At the HSEsol+SOC level, a (100) slab of cadmium metagermanate perovskite in Pnma (10.6 Å thin film) shows a calculated band-gap energy of 2.68 eV.
According to BEEF-vdW, the (001) surface of Ba2LaO3 in Immm (11.5 Å film) has a DOS near EF (about ±0.2 eV) of 0.365 states/eV per atom.
At the HSE06 level, a neutral La vacancy (next to 1 As, 2 Bi and 3 Te) in La6Bi2AsTe3 in P-1 (36-atom cell, from the pure elements) (remark: doubtful: it includes the strain energy of another functional's geometry) shows an E_f of 2.83 eV.
At the MS-PBEl level, intermetallic Zr3Rh2PdAl3 in P-62m shows a formation energy from the elements of -0.91 eV atom⁻¹.
At the r²SCAN level, Si6Ge5C in P31m shows a polycrystalline transverse sound velocity of 4.316 km s⁻¹ and an elastic Debye temperature θD of 531.8 K.
At the PET-MAD-S 1.6+D3(BJ) (machine-learned potential) level, ordered Bi2Se0.5STe1.5 in Pm shows a compression modulus of 31 GPa.
At the HSE06 level, a (11-20) slab of NaBeP (sodium beryllium phosphide) in P63/mmc (9.2 Å thin film) shows a calculated band-gap energy of 2.41 eV.
According to r2SCAN+rVV10, a (001) slab of PdNi2P (palladium nickel phosphide) in Cmcm (13.0 Å thin film) has a surface energy γ of 2.38 J/m2.
According to LDA, intermetallic RhAuCuZn in F-43m has a DOS near EF (about ±0.2 eV) of 0.217 states/eV per atom and a mean carrier speed at the Fermi energy of 8.081 10⁵ m/s.
According to r2SCAN+rVV10, the (110) surface of InGaBi2 in I-42d (6.9 Å film) has an E_vac − E_CBM of 4.20 eV.
At the PBEsol level, neutral Mg on the In site (next to 3 Ca and 6 Mg) in intermetallic CaMgIn in P31m (relative to the pure elements, supercell of 27 atoms) shows an E_f of 1.00 eV.
At the HSE06 level, a (11-20) slab of intermetallic CoNi5 in P-6m2 (7.3 Å thin film) (remark: doubtful: the run may have ended in a false, metastable or unconverged electronic or spin state) shows a DOS near EF (about ±0.2 eV) of 0.191 states/eV per atom, a spin polarization near EF of 17.51 % and a maximum local spin moment of 2.267 μ_B.
At the BLYP level, a (001) slab of intermetallic SrAuSn2 in Cmcm (9.3 Å thin film) (remark: doubtful: it includes the strain energy of another functional's geometry) shows a surface energy γ of 0.19 J/m2.
According to r2SCAN+rVV10, a (010) slab of intermetallic Sc6IrCo5 in Cmmm (13.1 Å thin film) has a DOS near EF (about ±0.2 eV) of 0.533 states/eV per atom and a maximum local spin moment of 1.489 μ_B.
According to HSE06, the (100) surface of U2Pt2In in P4/mbm (3.8 Å film) (remark: not the ground state; doubtful: it includes the strain energy of another functional's geometry) has a surface energy γ of 1.63 J/m2.
According to SCAN+rVV10, Re replacing Si (site 1 of 5) in carborundum in P3m1 (1 of 20 replaced) has a total spin magnetic moment of the cell of 1.068 μ_B and a maximum local spin moment of 0.797 μ_B.
At the r2SCAN-L level, Zr substituting for Ta (site 2 of 4) in Ta4Nb4AsP7 in Cm (1 in 8) (remark: doubtful: it includes the strain energy of another functional's geometry) shows a substitutional energy of -0.53 eV.
According to HSE06, a (11-20) slab of BaTiH4 (barium titanium hydride) in R-3m (5.2 Å thin film) (remark: doubtful: it includes the strain energy of another functional's geometry) has a surface energy γ of -0.05 J/m2.
According to HSE12s, a (110) slab of intermetallic Pd3CuIn2 in P4/mmm (9.2 Å thin film) has a DOS near EF (about ±0.2 eV) of 0.366 states/eV per atom.
At the MGGAC level, an isolated sheet of Cu2SnCl6 (copper tin chloride) in R-3 (2 layers thick) (remark: doubtful: the run may have ended in a false, metastable or unconverged electronic or spin state) shows an E_vac − E_CBM of 4.61 eV.
At the r2SCAN+D3(BJ) level, an isolated sheet of AgNCO in P21/m (2 layers thick) shows an ionization potential of 7.51 eV.
According to PBEsol, Pb replacing Ga in Pd4Ga3Ge (palladium gallium germanide) in R3 (1 of 12 replaced) has a DOS near EF (about ±0.4 eV) of 0.265 states/eV per atom.
According to r²SCAN, a (100) slab of SrTiN2 (strontium titanium nitride) in P4/nmm (5.8 Å thin film) has an E_vac − E_CBM of 1.61 eV.
At the BEEF-vdW level, a (101) slab of Ba2La4Sb3O2 in I4/mmm (14.5 Å thin film) (remark: doubtful: it includes the strain energy of another functional's geometry) shows a surface energy γ of 0.70 J/m2.
According to PET-OMat-S (machine-learned potential), neutral Sc on the Fe site in intermetallic Sc2Fe3Ir in R-3m (relative to the pure elements, supercell of 24 atoms) has an E_f of 1.03 eV.
According to EAM (force field), Pt3AgAuCu2 in P1 has a mixing enthalpy with respect to C2/m Pt3Ag2Cu2 and C2/m Pt3Au2Cu2 of -5.470 meV/atom.
At the PBEsol level, a (110) slab of intermetallic ScW in P4/nmm (9.1 Å thin film) shows a surface energy γ of 1.91 J/m2.
At the LDA level, a neutral vacancy on the Cs sublattice (11-fold site) in Cs2Sb (cesium antimonide) in Pnma (supercell of 48 atoms, under cesium-rich conditions) (remark: doubtful: it includes the strain energy of another functional's geometry) shows an E_f of 1.23 eV.
According to PBEsol, a (11-20) slab of Sc2PBi in P63/mmc (3.8 Å thin film) has a calculated band-gap energy of 0.53 eV.
At the LDA level, a neutral Sc vacancy (site 1 of 2) in MgSc4Cu5 in P4/mmm (40-atom cell, from the pure elements) (remark: doubtful: it includes the strain energy of another functional's geometry) shows an E_f of 2.68 eV.
At the HSE06 level, a (100) slab of intermetallic PtAg2 in P2/m (20.8 Å thin film) (remark: doubtful: it includes the strain energy of another functional's geometry) shows a surface energy γ of 0.96 J/m2.
According to r²SCAN, Ta replacing Sc in intermetallic ScIrGa2 in P21/m (1 of 8 replaced) has a cell length a of 4.208 angstrom, a c-axis lattice parameter of 5.267 angstrom, a mean dopant–neighbour distance over the 13 closest atoms of 3.008 angstrom and a relative change in volume per atom of -1.095 %.